Simulation summary

Calculations on CsMg2Cd2P3 [R-3m, #166] with MACE-MPA-0 (machine-learned potential) yield an E_f of -0.44 eV per atom.
With OFR2, we obtain for Ti4Si3GeTe4 [I-42m, #121] (remark: doubtful: it relaxed to a cell whose proportions differ from the given one's by over 8%) an E_f of -0.65 eV per atom.
With LDA, we obtain for HfAgZn [P-6m2] an E_f of -0.17 eV per atom.
With optB86b-vdW, we obtain for Li2Mg2TlGaO6 [C2, #5] (remark: doubtful: it includes the strain energy of another functional's geometry) an E_f of -2.10 eV per atom.
With LDA, we obtain for Zr2PdSi2 [Immm, #71] (remark: doubtful: it includes the strain energy of another functional's geometry) an E_f of -1.00 eV per atom.
With SCAN, we obtain for In5GaSb6 [P31m, #157] (remark: doubtful: it includes the strain energy of another functional's geometry) an E_f of -0.16 eV per atom.
Calculations on Al2SiSe [I-42d] with r2SCAN+D3(BJ) yield an E_f of -0.35 eV per atom.
Calculations on SrWF6 [P312] with r2SCAN yield an E_f of -3.06 eV per atom.
With SevenNet-0 (machine-learned potential), we obtain for zinc zirconate [Pnma, #62] an E_f of -2.48 eV per atom.
With PBEsol, we obtain for PbCdSn2Se4 [Pmmm, #47] an E_f of -0.47 eV per atom.
Calculations on K2ZnGeCl6 [R3] with PET-OMAD-S (machine-learned potential) yield an E_f of -1.38 eV per atom.
Calculations on TiPd4 [I4/m] with LDA (remark: doubtful: it includes the strain energy of another functional's geometry) yield an E_f of -0.48 eV per atom.